Crystal & Symmetry & System & Method & Remark & Result \\
\hline
a single Pt adatom on bare TiN(100) & - & - & r2SCAN+rVV10 & this method missed its lab check on barriers; the program warned about an electronic state & lowest hopping diffusion barrier 0.103 eV \\
otherwise H-covered Ge(110) & - & reaction Si2H6(g) → Si2H5* + H* (dissociative adsorption) at two bonded surface atoms (bare Ge and bare Ge), 1.36 nm² cell & transition-state theory on HSE06-D3(BJ)//r2SCAN+rVV10 with a ωB97M-V cluster correction & r2SCAN+rVV10 missed its lab check on barriers & log10(rate/s⁻¹) per free site from the gas at 1 Torr, 300 °C -1.7; log10(rate/s⁻¹) per free site from the gas at 1 Torr, 400 °C -1.2; log10(rate/s⁻¹) per free site from the gas at 1 Torr, 500 °C -0.8; log₁₀ of the first-order rate constant for reaction from the adsorbed state, in s⁻¹, at 300 °C 4.5; log₁₀ of the first-order rate constant for reaction from the adsorbed state, in s⁻¹, at 400 °C 5.6; log₁₀ of the first-order rate constant for reaction from the adsorbed state, in s⁻¹, at 500 °C 6.4 \\
one added water molecule (whole or as two hydroxyls) in amorphous In-Zn oxide (In:Zn = 1:3) & - & mean over sites beside voids, Fermi level at the conduction band minimum, against water vapour & HISS & a learned potential made the glass; not checked against measurements, and a related check on crystals missed; without dispersion; the sites that gave a value needn't be typical & formation energy (charge 0, as a whole molecule) -0.47 eV \\
amorphous In-Ga-Zn oxide (In:Ga:Zn = 2:1:3) & - & O atom (bonded to 2 In and 2 Zn; 3.27 Å from the defect) at an O vacancy holding two H (charge +2; as one H on metal and a hydroxyl; the missing O was bonded to 1 In and 2 Zn; nearest metals Zn at 1.9 Å, In at 2.2 Å, Zn at 2.4 Å, In at 3.1 Å and Zn at 3.6 Å) & r2SCAN meta-GGA & such values missed their lab check; a learned potential made the glass & ¹⁷O quadrupole coupling C_Q (eQV_zz/h) 2.18 MHz; asymmetry parameter η of the electric field gradient tensor 0.32 \\
reaction CCCCC* → CCCC* + C* on the Si-terminated tetragonal MoSi$_{2}$(112) surface & - & - & harmonic transition-state theory on RPBE//rev-vdW-DF2 & the surface itself rearranges & log10 k$_{fwd}$ (s⁻¹) at 200 °C -6.1; log10 k$_{fwd}$ (s⁻¹) at 300 °C -2.6; log10 k$_{fwd}$ (s⁻¹) at 400 °C -0.2; log10 of the reverse rate constant in s⁻¹ at 300 °C, per site at unit coverages 4.6 \\
CH$_{2}$C(CH$_{2}$)CHO* → CH$_{2}$C(CH$_{2}$)CO* + H* on Ru(10$\bar{1}$1) & - & - & RPBE//rev-vdW-DF2 & not checked against measurements & energy of reaction with all species adsorbed separately -0.15 eV \\
F-covered α-cristobalite SiO$_{2}$(101), 4.9 F per nm² & - & ligand transfer F* + SiCl3(CH3) → Cl* + SiFCl2(CH3), which hands Cl to a top Si atom (originally bonded to 3 O and 1 F), simulation cell with a 1.63 nm² cross-section parallel to the surface & transition-state theory on rev-vdW-DF2//r2SCAN+rVV10 & r2SCAN+rVV10 missed its lab check on barriers & log10(rate/s⁻¹) per free site, from the gas at 1 Torr and 150 °C -20.0; log10(rate/s⁻¹) per free site, from the gas at 1 Torr and 250 °C -16.1; log10(rate/s⁻¹) per free site, from the gas at 1 Torr and 350 °C -13.4; log10 of the first-order rate constant in s⁻¹ for reaction of the adsorbed reactant at 150 °C -11.8; log10 of the first-order rate constant in s⁻¹ for reaction of the adsorbed reactant at 250 °C -7.3; log10 of the first-order rate constant in s⁻¹ for reaction of the adsorbed reactant at 350 °C -4.3 \\
cubic Laves phase YIr$_{2}$ & - & r2SCAN lattice parameters and atomic positions & HSE06 + Boltzmann transport with a constant mean free path & not checked against measurements & transverse ordinary magnetoresistance Δρ/ρ$_{0}$ (three-axis mean, B × mean free path = 100 T·nm) 4.6 %; transverse ordinary magnetoresistance Δρ/ρ$_{0}$ (three-axis mean, B × mean free path = 1000 T·nm) 90 %; longitudinal orbital MR (three-axis average, field × mean free path = 100 T nm) 1.2 %; longitudinal orbital MR (three-axis average, field × mean free path = 1000 T nm) 18 % \\
dissociative attachment process e + HCHO → O⁻ + CH$_{2}$ in the gas phase & - & - & r2SCAN-D4//ωB97X-D3(BJ) & not checked against measurements & thermochemical threshold at 0 K 5.90 eV \\
the reaction Rh(EtCp)(CO)2* → Rh(cyclo[C(CHCH3)CHCHCHCH])(CO)2* + H* on Rh(111) & - & - & optB88-vdW//rev-vdW-DF2 & this method puts whole depositions too far uphill; a ligand is bound by another atom than usual & energy of reaction with all species adsorbed separately -0.56 eV \\
alpha-Al$_{2}$O$_{3}$ & - & Zn$_{\mathrm{Al}}$ & DD-RSH-CAM & a lower state may be missing; a further charge may be stable; this method missed its lab check & q$_{max}$ (stable charge states) 1 e; minimum stable charge q$_{min}$ -1 e \\
InAs (space group F-43m) doped with 6.6×10²⁰ cm⁻³ Ge occupying 3.7% of the As sublattice & - & periodic doping with neutral atoms, cell held at the pristine r2SCAN+rVV10 size and shape & r2SCAN meta-GGA & not checked against measurements & change in the hole Fermi energy due to spin-orbit coupling (measured down from the valence band edge, rigid-band undoped host, same hole count) 0.097 eV \\
(110) surface of molybdenum with a 2×1 superstructure of oxygen in threefold hollows at half-monolayer coverage & - & C atom (bonded to O and Ru, and to 2 Mo of the surface) of intact adsorbed tricarbonyl(2,3-dimethylbutadiene)ruthenium, adsorbate coverage of 0.89 per nm² & RPBE ΔSCF on r2SCAN+rVV10 geometries & not checked against measurements; at best metastable, as a reacted form is lower & chemical shift ΔE$_{b}$ of the C 1s photoelectron line, aligned to vacuum by adding the pre-adsorption work function and referred to C attached to O and Ru in gas-phase Ru(dmbd)(CO)$_{3}$ -3.09 eV \\
C on O's site in a stack of amorphous HfO2 between Pt(111) electrodes & - & 1.2 Å from the electrode's outer plane at interface 1, at a site bonded to 2 Hf + 1 Pt, 9.9×10¹³ per cm² & r2SCAN meta-GGA & one site in one model; the defect moves or rebonds away from this site; includes another atom's leaving its site & number of electrons donated to the metal gate by the defect, Bader partitioning 1.37; nearest-neighbor distance of the C atom, to O 1.27 Å; net Bader charge of the C atom 0.61 e \\
gas-phase reaction Ni(tmeda)Cl$_{2}$ + AlH$_{3}$ → NiH(tmeda)Cl + AlH$_{2}$Cl & - & tmeda: tetramethylethylenediamine & collision-limit rate theory on ωB97M-V//ωB97X-D3(BJ) & not checked against measurements; no saddle was found, and the real rate may be far lower; a ground state's spin is unsure; the pair may be trapped as a complex & log₁₀ of an upper limit to the reaction efficiency per collision at 100 °C in the high-pressure limit -0.2; log₁₀ of an upper limit to the reaction efficiency per collision at 200 °C in the high-pressure limit -0.1; log₁₀ of an upper limit to the reaction efficiency per collision at 300 °C in the high-pressure limit -0.1; log₁₀ of an upper limit to the reaction efficiency per collision at 400 °C in the high-pressure limit -0.1 \\
Si-doped m-HfO$_{2}$ (P21/c), 6.25 cat% Si & - & epitaxially strained to the (001) plane of the polar phase at 0% biaxial strain, in its own lowest-energy orientation, single Hf$_{30}$Si$_{2}$O$_{64}$ SQS & r2SCAN meta-GGA & not checked against measurements & one third of the trace of the static dielectric tensor at fixed strain 17.7; static permittivity normal to the film at fixed strain, with its long axis in the film's plane and its twofold axis in the film's plane 20.6; ⟨ε$_{∞}$⟩ 4.47; lowest principal clamped static permittivity ε^S 15.0; intermediate principal static κ at fixed strain 17.4; largest principal low-frequency dielectric constant, clamped (fixed strain) 20.8 \\
F_O in amorphous In-Zn oxide (In:Zn = 1:1) & - & O site, d(Zn–O) = 1.87, 1.95 Å and d(In–O) = 2.03 Å in the defect-free cell & DD-PBE0 & a learned potential made the glass; not checked against measurements; one site in one model & transition level ε(1+/1-) measured down from the CBM -0.16 eV \\
electron-impact cracking of ZrF$_{4}$(PH$_{3}$) gas to ZrF$_{3}$(PH$_{3}$)⁺ + F + 2e⁻ & - & - & ωB97M-V//ωB97X-D3(BJ) & not checked against measurements & thermochemical threshold at 0 K 12.92 eV \\
the gas-phase reaction [La(vinyl)3]2 → 2 La(vinyl)3 & - & - & a collision-limit estimate on ωB97M(2)//PBE0-D3(BJ) & not checked against measurements & upper bound on log10(k∞/s⁻¹) at 200 °C -2.2; upper bound on log10(k∞/s⁻¹) at 300 °C 1.7; upper bound on log10(k∞/s⁻¹) at 400 °C 4.3 \\
gaseous SiH3(hmds) & - & name: (bis(trimethylsilyl)amino)silane & ωB97X-D3(BJ) & - & Hirshfeld atomic charge of central Si 0.34 e; Hirshfeld charge of each terminal hydrogen attached directly to the central silicon -0.08 e; Hirshfeld charge on the bis(trimethylsilyl)amido ligand -0.10 e \\
the gas-phase reaction Ru(C2H5)Cp(CO)2 + Si(NH2)4 → Ru(NH2)Cp(CO)2 + Si(NH2)3(CH2CH3) & - & second reactant: a molecular model of an amino group; surface modeled: silicon nitride & ωB97X-D3(BJ) & another of the model's groups binds in the highest saddle, which may lie too low & entropy of activation at 298 K with respect to the free reactants (singlet channel, 1 bar standard state) -215.1 J/(mol K); ZPE correction to the singlet barrier height measured from the isolated reactants 12.5 kJ mol⁻¹ \\
non-crystalline Ga-Zn oxide of metal composition Ga:Zn = 1:1 & - & O atom (bonded to 1 Ga and 3 Zn at 1.86 to 2.19 Å), pristine, quenched model 2 & LAK on r2SCAN geometries & such values missed their lab check; a learned potential made the glass & ¹⁷O quadrupole coupling C_Q (eQV_zz/h) 2.64 MHz \\
aqueous cleavage of the Al-O bond of Al(OH)2(H2O)-OSi(OH)3 (a cluster model of a silicate of Al) by water (helped by NH3) & - & with 3 extra water molecules treated explicitly, 1 mol L⁻¹ etchant, via hydrolysis & ωB97M-V/SMD//B3LYP-D4 & this method missed its lab check; includes the metal's uptake of water; the metal may hold too few waters; forms with a further bridge, which can be much lower, were left out & electronic energy change on forming the reactant complex from the isolated reactants -124.7 kJ mol⁻¹; E$_{el}$(TS) − ΣE_el(isolated reactants) for Al–O cleavage -45.7 kJ mol⁻¹; ΔE$_{el}$(separated reactants → product complex) -97.0 kJ mol⁻¹ \\
AlHCp adsorbed on Al/Co-terminated CoAl(110) & - & - & rev-vdW-DF2 & - & net Bader charge of the adsorbate -0.28 e; work function shift on adsorption at 1 adsorbate per 0.91 nm² -1.11 eV; top harmonic vibrational frequency of the adsorbed species 3040 cm⁻¹ \\
near-interfacial In DB backed by one O and two P in the Al$_{2}$O$_{3}$/InP(001) heterostructure (In-terminated substrate) & - & 0.4 Å into the InP from interface 2, the lower cation-terminated (001) face of InP against Al2O3, total charge 0, reaction: In-H → bare In + H in a nearby bond & RPBE & one path at one site in one model; the bonds that change differ from those named; the products have a lower arrangement; not checked against measurements & reverse activation energy 0.95 eV; energy of reaction (final minus initial state) 0.21 eV \\
the Al-terminated θ-CuAl2(110) / 3.3 F atoms per nm² / Al2-terminated θ-CuAl2(110) junction & - & listed from the bottom up, close-packed rows parallel & RPBE & the same calculation in r2SCAN missed its lab check; an idealized interface & smallest work of separation among the possible fracture planes 1.18 J/m^2 \\
Si(100)-p(2×2) (clean, buckled dimers) & - & surface Si atom (bonded to 3 Si, and to C of the adsorbate; 0.4 Å below the adsorbate-free surface's top heavy atom; one of 4 alike) beside intact adsorbed pyrrole, adsorbate coverage of 0.85 per nm² & r2SCAN+rVV10 & - & d$_{min}$(Si–Si) 2.31 Å; max. Si-Si bond distance 2.40 Å; r(Si_surf–C_ads) 1.99 Å \\
Hf1 O4 Zr1 & Pc & Mg$_{\mathrm{Hf}}$–H$_{\mathrm{i}}$ complex, ordered alloy, lowest-energy configuration for each charge state & HSE06 hybrid DFT & the pair may not be bound; not checked against measurements & transition level ε(1-/3-) measured from the VBM 4.44 eV; pressure derivative of the (-1/-3) level position above the valence-band maximum 13 meV/GPa; pressure coefficient of the depth of the (-1/-3) charge transition level below the conduction band edge -2 meV/GPa \\
amorphous HfO$_{2}$ bearing 6.7 OH groups per square nanometer & - & O atom (bonded to H and C; donating an H bond to O) of intact adsorbed tBuCOOH, adsorbate coverage of 0.84 per nm² & HSE06 ΔSCF on r2SCAN+rVV10 geometries & not checked against measurements; one small patch, and a learned potential made the glass; at best metastable, as a reacted form is lower & core-level O 1s binding-energy shift (relative to O bonded to H and C in gaseous tBuCOOH) -1.71 eV \\
non-crystalline Ga-Zn oxide of metal composition Ga:Zn = 5:1 & - & O atom (bonded to 3 Ga at 1.88 to 1.92 Å), pristine, quenched model 2 & r2SCAN with semicore states & such values missed their lab check; a learned potential made the glass & ¹⁷O quadrupole coupling C_Q (eQV_zz/h) 5.16 MHz \\
gas-phase reaction Co(CO)2(NO)(PH3) → Co(CO)2(NO) + PH3 & - & - & PBE0-D3(BJ) & this method missed its lab check; the functionals disagree widely & bond strength as the dissociation enthalpy at T = 298 K 122.3 kJ mol⁻¹; reaction entropy ΔS$_{r}$ (298 K, 1 bar) 154 J/(mol K) \\
homogeneous gas reaction in which Ti(CH$_{3}$)Cl$_{3}$ and AlH$_{3}$ swap ligands to yield TiHCl$_{3}$ and AlH$_{2}$(CH$_{3}$) & - & - & transition-state theory with Eckart tunneling on PW6B95-D3(BJ)//ωB97X-D3(BJ) & not checked against measurements; a lower saddle may exist; overstated, as the saddle lies below the reactants & base-10 logarithm of the limiting high-pressure rate constant k$_{∞}$ in cm³ molecule⁻¹ s⁻¹ at 100 °C -13.0; base-10 logarithm of the limiting high-pressure rate constant k$_{∞}$ in cm³ molecule⁻¹ s⁻¹ at 200 °C -13.1; base-10 logarithm of the limiting high-pressure rate constant k$_{∞}$ in cm³ molecule⁻¹ s⁻¹ at 300 °C -13.1; base-10 logarithm of the limiting high-pressure rate constant k$_{∞}$ in cm³ molecule⁻¹ s⁻¹ at 400 °C -13.2 \\